First-principles data

Q: What does ωB97M-V//ωB97X-D3(BJ) give for gaseous WCp2H2⁻ (anion of: bis(cyclopentadienyl)dihydridotungsten) (remark: the ion is at best metastable)?
A: The multiplicity of the electronic ground state is 2.

Task: estimate the ωB97M-V//ωB97X-D3(BJ) result for gaseous Mo(NtBu)2Br⁺ (cation of: bromobis(tert-butylimido)molybdenum).
Answer: multiplicity of the electronic ground state 1

Q: What does ωB97M-V//ωB97X-D3(BJ) give for gaseous W(SiCl(OSiH3)2)Cl4?
A: The ground-state spin multiplicity (2S+1) is 2.

Q: What does ωB97M-V//ωB97X-D3(BJ) give for gaseous Rh(acac)2⁺ (cation of: bis(acetylacetonato)rhodium) (remark: a ground state's spin is unsure)?
A: The multiplicity of the electronic ground state is 1.

Task: estimate the ωB97M-V//ωB97X-D3(BJ) result for gaseous IrClBr⁻ (anion of: bromochloroiridium).
Answer: multiplicity of the electronic ground state 3

Q: What does ωB97M-V//ωB97X-D3(BJ) give for gaseous RuI2(CO)4⁺ (rearranged, cation of: tetracarbonyldiiodoruthenium)?
A: The multiplicity of the electronic ground state is 2.

Task: estimate the ωB97M-V//ωB97X-D3(BJ) result for gaseous InH(OMe)⁻ (anion of: hydrido(methoxo)indium).
Answer: multiplicity of the electronic ground state 1

Task: estimate the ωB97M-V//ωB97X-D3(BJ) result for gaseous SnMe(NMe2) (name: (dimethylamido)(methyl)tin).
Answer: multiplicity of the electronic ground state 1

Task: estimate the ωB97M-V//ωB97X-D3(BJ) result for gaseous Cr(PF3)3⁻ (anion of: tris(trifluorophosphine)chromium) (remark: a ground state's spin is unsure).
Answer: multiplicity of the electronic ground state 6

Task: estimate the ωB97M-V//ωB97X-D3(BJ) result for gaseous La(iPrCp) (name: (isopropylcyclopentadienyl)lanthanum) (remark: a ground state's spin is unsure; spin-contaminated).
Answer: multiplicity of the electronic ground state 1

Q: What does ωB97M-V//ωB97X-D3(BJ) give for gaseous CrOCl3⁻ (anion of: trichlorooxochromium)?
A: The multiplicity of the electronic ground state is 3.

Task: estimate the ωB97M-V//ωB97X-D3(BJ) result for gaseous Mo(NtBu)⁻ (anion of: (tert-butylimido)molybdenum).
Answer: multiplicity of the electronic ground state 4

Q: What does ωB97M-V//PBE0-D3(BJ) give for gaseous MnCp(CO)2(py) (py: pyridine)?
A: The ground-state spin multiplicity (2S+1) is 1.

Task: estimate the ωB97M-V//ωB97X-D3(BJ) result for gaseous PHMe⁺ (cation of: hydrido(methyl)phosphorus).
Answer: multiplicity of the electronic ground state 1

Task: estimate the ωB97M-V//ωB97X-D3(BJ) result for gaseous Co(O)H (name: hydridooxocobalt).
Answer: multiplicity of the electronic ground state 5

Q: What does ωB97M-V//PBE0-D3(BJ) give for gaseous Ru(mmp)3 (mmp: 1-methoxy-2-methyl-2-propoxo)?
A: The ground-state spin multiplicity (2S+1) is 2.

Q: What does ωB97M-V//ωB97X-D3(BJ) give for gaseous TiCpH (name: (cyclopentadienyl)hydridotitanium)?
A: The multiplicity of the electronic ground state is 3.

Q: What does ωB97M-V//ωB97X-D3(BJ) give for gaseous WOBr (name: bromooxotungsten)?
A: The multiplicity of the electronic ground state is 4.

Task: estimate the ωB97M-V//PBE0-D3(BJ) result for gaseous Ru(thd)2 (thd: 2,2,6,6-tetramethyl-3,5-heptanedionato).
Answer: ground-state spin multiplicity (2S+1) 3

Q: What does ωB97M-V//ωB97X-D3(BJ) give for gaseous GeH⁻ (anion of: germylidyne radical)?
A: The multiplicity of the electronic ground state is 3.

Task: estimate the ωB97M-V//ωB97X-D3(BJ) result for gaseous ReMe4 (name: tetramethylrhenium).
Answer: multiplicity of the electronic ground state 2

Task: estimate the ωB97M-V//ωB97X-D3(BJ) result for gaseous Zr(NH2)3⁻ (anion of: triamidozirconium).
Answer: multiplicity of the electronic ground state 1

Task: estimate the ωB97M-V//ωB97X-D3(BJ) result for gaseous Mo(allyl)2 (name: bis(allyl)molybdenum) (remark: a ground state's spin is unsure).
Answer: multiplicity of the electronic ground state 3

Q: What does ωB97M-V//PBE0-D3(BJ) give for gaseous PdCl2 (remark: spin-orbit coupling is treated only roughly)?
A: The ground-state spin multiplicity (2S+1) is 3.

Task: estimate the ωB97M-V//ωB97X-D3(BJ) result for gaseous Ir(CO)4.
Answer: ground-state spin multiplicity (2S+1) 2

Q: What does ωB97M-V//ωB97X-D3(BJ) give for gaseous Mo(PF3) (name: (trifluorophosphine)molybdenum) (remark: a ground state's spin is unsure)?
A: The multiplicity of the electronic ground state is 5.

Q: What does ωB97M-V//ωB97X-D3(BJ) give for gaseous AlCl2(AsH3)⁻ (in loosely held pieces, anion of: (arsine)dichloroaluminium)?
A: The multiplicity of the electronic ground state is 1.

Task: estimate the ωB97M-V//ωB97X-D3(BJ) result for gaseous MoCl2(NMe2) (name: dichloro(dimethylamido)molybdenum).
Answer: multiplicity of the electronic ground state 4

Task: estimate the ωB97M-V//ωB97X-D3(BJ) result for gaseous Fe(CO)4(OH2)⁺ (cation of: aquatetracarbonyliron).
Answer: multiplicity of the electronic ground state 2

Task: estimate the ωB97M-V//ωB97X-D3(BJ) result for gaseous SnEtCl2⁺ (cation of: dichloro(ethyl)tin).
Answer: multiplicity of the electronic ground state 1

Task: estimate the ωB97M-V//ωB97X-D3(BJ) result for gaseous SnEt2Cl⁺ (cation of: chlorodiethyltin).
Answer: multiplicity of the electronic ground state 1

Task: estimate the ωB97M-V//ωB97X-D3(BJ) result for gaseous ZrF2(NMe2)⁺ (cation of: (dimethylamido)difluorozirconium).
Answer: multiplicity of the electronic ground state 1